DFT results

Crystal	Symmetry	System	Functional	Result
tetragonal LuZnSn2(1 0 0) slab	P4/nmm	6.4 Å slab	PBEsol	surface energy γ 1.06 J/m2
tetragonal ordered PbS0.25Se0.75	P4/mmm	neutral selenium vacancy (site 1 of 2), 32-atom supercell, referenced to the pure elements	r²SCAN	E_form 2.49 eV